First-principles data

* glassy Ta$_{15.9}$La$_{9.9}$Y$_{4.3}$Si$_{3}$O$_{66.9}$: r²SCAN with HSE06's shift (remark: a learned potential made the glass) theoretical Tauc band gap 5.08 eV, optical constant n at 633 nm 2.033
* glassy Hf$_{17.6}$Nb$_{8.3}$La$_{7.3}$O$_{66.8}$: r²SCAN+rVV10 (remark: a learned potential made the glass) mass density (ρ) 7.389 g/cm³, modulus of elasticity in tension 117 GPa, average cation coordination number 6.45, average distance between bonded atoms 2.180 Å, energy of formation ΔE$_{f}$ -3.52 eV/atom